DFT results

When MgScGa2 in P4/mmm is calculated with MACE-MPA-0 (machine-learned potential), the Hill-averaged shear modulus GH is 44.48 GPa, the isotropic Young's modulus in the Voigt–Reuss–Hill (VRH) scheme is 109.8 GPa, the elastic stiffness constant C11 is 112.6 GPa, the elastic stiffness constant C12 is 29.48 GPa, the elastic stiffness constant C13 is 56.60 GPa and the elastic stiffness constant C33 is 113.9 GPa.
When CoMoN2 in P6_3mc is calculated with r²SCAN (remark: doubtful), the Hill-averaged shear modulus GH is 94.72 GPa, the isotropic Young's modulus in the Voigt–Reuss–Hill (VRH) scheme is 253.1 GPa, the elastic stiffness constant C11 is 461.1 GPa, the elastic stiffness constant C12 is 152.2 GPa, the elastic stiffness constant C13 is 111.9 GPa and the elastic stiffness constant C33 is 654.7 GPa.